First-principles data

a single P adatom on Cu(110)
functional: RPBE
remark: the same calculation in r2SCAN+rVV10 missed its lab check on barriers
adatom migration barrier for hopping in the most favourable direction: 0.391 eV
activation energy for surface diffusion by hopping, second-lowest-barrier direction: 1.423 eV

Pt/Ag(111) (single adatom, 3% biaxial tensile strain)
functional: RPBE
remark: not checked against measurements
adatom migration barrier for hopping in the most favourable direction: 0.049 eV

isolated W adatom on Ta(110) under 3% biaxial compressive strain
functional: RPBE
remark: not checked against measurements
adatom migration barrier for hopping in the most favourable direction: 0.705 eV